Formula & System & Method & Remark & ΔE$_{seg}$ (bulk Al substitutional reference, negative = exothermic segregation) [eV] \\
\hline
Hg at the Σ5 (210)[001] symmetric tilt grain boundary in fcc Al & substituting on the most open Al site, one solute atom per 0.89 nm² & DFT (r2SCAN) & this method missed its lab check & -0.59 \\